Calculated properties

| Formula | Symmetry | Case | Theory | Remark | Result |
|---|---|---|---|---|---|
| pristine (001) facet of m-HfO2 | - | C atom (in C2H5O; bonded to 3 H and C) of reacted Si(OEt)4 (split into C6H15O3Si (on Hf and O) and C2H5O (on Hf)), coverage 0.95 per nm² | r2SCAN ΔSCF on r2SCAN+rVV10 geometries | its lab check passed, but had no case like this; the surface is metastable, as it has a lower form; other products may be lower | C 1s BE (vs. E_vac of the adsorbate-free surface, one-point calibration to experiment) 290.53 eV |
| monoclinic ZrO2 | P21/c | Cd on Zr's site, charge -1, spin 1/2, about C1 symmetry, nucleus: O with 2 Zr at 1.99 to 2.06 Å and 1 Cd at 2.16 Å, 2.77 Å from the atom with the most spin | HSE06 | this charge is never the stable one | local p-channel spin population (PAW-sphere projection) 0.033 electrons |
| Si3H8* → SiH3SiH2SiH2* + H* step on Co/Si-terminated CoSi(100) carrying 3.2 preadsorbed N,N'-dimethylacetamidinate (Me-amd) ligands per nm² | - | 1.56 nm² cell, Me-amd: N,N'-dimethylacetamidinate | rev-vdW-DF2 | not checked against measurements; it may split as it lands; the layer rearranges into a lower form than its reference; the layer has a lower arrangement that the search missed | reaction energy for separately adsorbed reactants and products -0.34 eV |
| amorphous oxide of Ga and Zn in the atomic ratio 1:2 | - | O atom (neighbours Ga at 1.86 Å (which has 4 O), Ga at 1.94 Å (5 O), Zn at 2.10 Å (4 O)), defect-free, quenched sample 6, 1 eV broadening, energy scale calibrated to ZnO's measured peak | r2SCAN with half a core hole | such values missed their lab check; a learned potential made the glass | onset energy of the oxygen K-edge NEXAFS spectrum at the 0.25 Mb level 532.23 eV; O K-edge XAS centroid (528–548 eV) 538.72 eV; O K-edge XANES peak energy (peak 1 of 3) 534.9 eV; energy of the 2nd of 3 peaks in the O K-edge XANES 537.2 eV; oxygen K-edge NEXAFS peak position (3rd peak out of 3) 542.4 eV |
| cubic Y2O3 | Ia-3 | Fe on Y's site, charge +1, spin 2, on the Y site with 6 O at a mean 2.28 Å, about Ci symmetry, nucleus: O with 1 Fe at 2.24 Å and 3 Y at 2.24 to 2.29 Å, 2.24 Å from the atom with the most spin, mean of 2 alike | r2SCAN on HSE06 geometries | - | eQV_zz/h at the ¹⁷O nucleus -2.77 MHz; spin density integrated over the atom's Voronoi cell 0.125 electrons |
| cubic SrTiO3 | Pm-3m | interstitial Ar | r2SCAN | the guest may have taken a host atom's site | Q_Bader(Ar), q = 0 -0.04 e |
| Rh (metallic rhodium) | Fm-3m | isolated 3.08 nm thick (111) slab, 14 atomic layers, with 8 O atoms/nm² adsorbed in an ordered layer on the top face, 300 K, current along [1-21] | PBEsol on rescaled r2SCAN geometries | not checked against measurements | width-normalised ballistic conductance for a chemical potential shift of -0.2 eV 64.8 G₀/nm; width-normalised ballistic conductance for a chemical potential shift of -0.1 eV 64.9 G₀/nm; width-normalised ballistic conductance for a chemical potential shift of +0.1 eV 61.8 G₀/nm; width-normalised ballistic conductance for a chemical potential shift of +0.2 eV 62.6 G₀/nm |
| gaseous RhFCl2 | - | name: dichlorofluororhodium | binary-encounter-Bethe (BEB) theory on G0W0 levels//ωB97X-D3(BJ) | not checked against measurements | maximum total EI cross section 12.9 Å²; position of the maximum in the electron ionisation cross-section 82 eV |
| amorphous Ga-Zn oxide (Ga:Zn = 1:5) | - | O atom (of a hydroxyl; neighbours Ga at 1.84 Å (which has 4 O), Zn at 2.03 Å (4 O); H at 0.987 Å; 0.99 Å from the defect) at interstitial H (charge +1; as a hydroxyl; nearest metals Zn at 2.3 Å, Zn at 2.4 Å, Zn at 2.4 Å, Ga at 2.6 Å and Zn at 3.1 Å) | r2SCAN | such values missed their lab check; a learned potential made the glass; includes a lasting rearrangement of the glass; the sign means little, as η is near 1 | ¹⁷O C_Q -5.77 MHz; electric field gradient asymmetry parameter 0.91 |
| adlayer of dmap on Al/Cu-terminated θ-CuAl2(101) | - | 1.41 nm² cell, dmap: 1-dimethylamino-2-propoxide | rev-vdW-DF2 | - | WF at 0.7 per nm² 3.44 eV; average QTAIM (Bader) charge per adsorbate at 0.7 nm⁻² -0.99 e; WF at 1.4 per nm² 2.68 eV; average QTAIM (Bader) charge per adsorbate at 1.4 nm⁻² -1.06 e; WF at 2.1 per nm² 2.68 eV; average QTAIM (Bader) charge per adsorbate at 2.1 nm⁻² -0.99 e |
| a-Al2O3 with OH coverage of 7.2 nm⁻² | - | surface Al atom (bonded to 5 O, and to O of the adsorbate; 1.9 Å below the adsorbate-free surface's top heavy atom) beside intact adsorbed SiPh(OMe)3, coverage 0.45 per nm² | r2SCAN+rVV10 | one small patch, and a learned potential made the glass; the surface is metastable, as it has a lower form | smallest bonded Al–O distance 1.82 Å; longest Al-O bond distance 2.17 Å; Al–O bond length to the adsorbate 2.03 Å |
| Ge (germanium) | Fd-3m | Cu dopant on the Ge lattice site at the Shockley partial with 90° between its line and Burgers vector, Burgers vector 1/6⟨112⟩, line along ⟨110⟩, glide plane (111), core structure: glide set, with the single-period reconstruction, one defect per 16.1 Å of line | r2SCAN | - | shortest interatomic distance to Cu at the core in charge state -1 2.33 Å; Löwdin Q(Cu), core site, charge state -1 0.78 e; separation between the most favourable binding site and the centre of the dislocation core in charge state -1 1.5 Å; excess Voronoi volume of its most stable site in the clean dislocation core, for charge state -1 -0.6 % |
| amorphous oxide of In and Ga in the atomic ratio 3:1 | - | Ga atom (bonded to 4 O; 2.90 Å from the defect) at an O vacancy (charge +2; the missing O was bonded to 4 In; nearest metals In at 2.5 Å, In at 2.6 Å, In at 2.7 Å, In at 2.8 Å and Ga at 2.9 Å) | LAK on r2SCAN geometries | such values missed their lab check; a learned potential made the glass | ⁷¹Ga quadrupole coupling constant (C_Q) 23.9 MHz |
| reaction Ni(CH2CHCH2)Cp(g) + 21 O3(g) → Ni(s) + 8 CO2(g) + 21 O2(g) + 5 H2O(g) | - | - | RPBE//rev-vdW-DF2 | this method missed its lab check, putting depositions too far uphill | ΔE_elec of reaction -75.14 eV; Gibbs free energy of reaction at 200 °C and 1 bar partial pressure of each gas -82.89 eV; Gibbs free energy of reaction at 300 °C and 1 bar partial pressure of each gas -84.60 eV; Gibbs free energy of reaction at 400 °C and 1 bar partial pressure of each gas -86.26 eV |
| amorphous oxide of Ga and Zn in the atomic ratio 1:1 | - | O atom (bonded to 3 Ga; 3.37 Å from the defect) at an O vacancy holding one H (charge +1; as H on metal; the missing O was bonded to 2 Ga and 1 Zn; nearest metals Ga at 1.8 Å, Ga at 1.9 Å, Zn at 2.6 Å, Zn at 2.9 Å and Ga at 3.3 Å) | r2SCAN | such values missed their lab check; a learned potential made the glass | ¹⁷O C_Q 5.38 MHz; electric field gradient asymmetry parameter 0.25 |
| a-SiO2/a-InGaZnO4 stack | - | Zn atom (bonded to 4 O at 1.88 to 2.08 Å; 2.0 Å from the defect's centre; 1.1 Å into the amorphous InGaZnO4 from the interface) at an O vacancy (charge +2; 2.2 Å into the amorphous InGaZnO4 from the interface) in a stack | PBEsol ΔSCF on HSE06 geometries | atoms' shifts narrowly missed their lab check; one small model of the interface; includes a wider rearrangement of the stack; an unsure alignment; the defect has rebonded away from its first site | ΔBE (Zn 2p, same atom, with defect minus without) 0.05 eV; contribution of initial-state effects to the zinc 2p XPS shift compared with the same atom without the defect 0.14 eV; Zn 2p ΔBE, final-state part (with defect minus without, same atom) -0.09 eV |
| amorphous In-Ga-Zn oxide (In:Ga:Zn = 3:2:1) | - | Ga atom (neighbours O at 1.83, 1.86 and 1.91 Å; H at 1.60 Å; nearest metal In at 2.94 Å; 1.6 Å from the defect) at an O vacancy with one H 2.0 Å away (charge -1; as H on metal; the missing O was bonded to 3 In and 1 Ga; the metals nearest to the vacant site are Ga at 1.8 Å, In at 1.8 Å, In at 2.2 Å, In at 2.4 Å and Ga at 3.8 Å) | r2SCAN | such values missed their lab check; a learned potential made the glass; it may ionize in a larger cell; metals trap two of the electrons, and in HSE06 such forms are almost never as stable as charge +1 | ⁷¹Ga quadrupole coupling constant (C_Q) -19.8 MHz; electric field gradient asymmetry parameter 0.70 |
| bond-breaking step MoO2I2* → MoO2I* + iodine adatom on molybdenum (321) with a preadsorbed CH3 density of 7.2 nm⁻² | - | 1.11 nm² cell | harmonic transition-state theory on r2SCAN+rVV10//rev-vdW-DF2 | the same calculation in rev-vdW-DF2 missed its lab check on clean surfaces' barriers; the layer rearranges into a higher form than its reference, and a lower one may exist; the search may have missed a lower arrangement of the layer; no saddle, and the path may rise further; may be too fast, as any rise to the separated fragments isn't counted | decadic logarithm of the forward rate coefficient in s⁻¹ at 200 °C 6.0; decadic logarithm of the forward rate coefficient in s⁻¹ at 300 °C 7.1; decadic logarithm of the forward rate coefficient in s⁻¹ at 400 °C 7.9; log10 of the reactive sticking coefficient at 300 °C, neglecting site blocking by the layer 0.0 |
| 3C-carborundum | F-43m | C-on-Si antisite neighboring B replacing Si (C_{Si}–B_{Si}), 3C polytype, charge 0, spin 1/2, about Cs symmetry, nucleus: B with 3 C at 1.64 Å, part of the defect, 2.61 Å from the atom with the most spin | r2SCAN on HSE06 geometries | in a test radical the isotropic part was over 25% off the all-electron value | ¹¹B Fermi contact term A_iso 0.57 MHz; dipolar hyperfine coupling T of ¹¹B (A∥ = a_iso + 2T) 1.49 MHz |
| amorphous SiOCN with 11% H (modelled as Si40O40N18C10H14) | - | reaction Si-C + CH3OH → Si-OCH3 + H-C of one molecule with one Si-C bond, at one 1.84 Å bond picked as typical, with the attacked Si bonded to 1 O and 3 C, and the leaving C to 2 H and 2 Si at angles of 105°, 109° and 114° to the bond, before the molecule comes | r2SCAN+rVV10 | the glass is a bond-switching model | q_Bader(attacked Si) 2.88 e; atoms-in-molecules (AIM) net charge of the leaving carbon -1.48 e |
| hexagonal La2O3 | P-3m1 | Al on La's site next to a vacancy of O, charge -1, at a 4-fold site of O, C1 but nearly Cs symmetry, local vibrational mode: the 2nd highest of 2, mainly a stretch of O-Al | PBEsol at r2SCAN's lattice | its lab check passed, but had no case like this; may lie within the host's longitudinal optical band | wave number within the harmonic approximation 543 cm^-1 |
| reaction Ti(N(CH3)2)2Cl2* → Ti(N(CH3)2)2Cl* + Cl* on Si-terminated C54-TiSi2(111) precovered with 8.8 Cl per nm² | - | 1.36 nm² cell | rev-vdW-DF2 | this method missed its lab check on clean surfaces' barriers; the barrier may be too high, as the path starts above the reactants' lowest state; the saddle has no imaginary mode on a rigid slab; the surface itself rearranges; counts from the reactant's rearranged layer; the top may be too high, as its layer is in a higher form than the reactant's; the search may have missed a lower arrangement of the layer; may include a further rebuilding of the surface | transition-state energy referenced to the vapor-phase reactant 1.22 eV |
| the reactant complex of the gas-phase protolysis MoOF4 + CH3CH(CH3)OH → MoO(CH3CH(CH3)O)F3 + HF | - | singlet | r2SCAN-D4//ωB97X-D3(BJ) | not checked against measurements | H − H(separated reactants) at 298 K -79.1 kJ/mol |
| AlN (aluminium nitride) | - | H interstitial defect neighboring Ca replacing Al (H_{i}–Ca_{Al}), net spin 0 μB at charge 0 and 1 μB at charge -1, in a metastable form at charge -1 | HISS | one charge is never the lowest (negative U); such values missed their lab check | Franck-Condon photoionization energy for electron release from charge -1 4.30 eV; vertical photoluminescence energy for hole capture at charge -1 2.32 eV |